DFT-PBEsol run on ordered LaPtSb0.5P0.5 in P3m1, neutral antisite Sb on the P sublattice, calculated in a cell of 24 atoms finished: density of states within about 0.4 eV of the Fermi level = 0.382 states/eV per atom
DFT-HSE06 run on PtZrGe in Pnma, (001) facet, d_slab = 3.8 Å finished: calculated band gap = 0.00 eV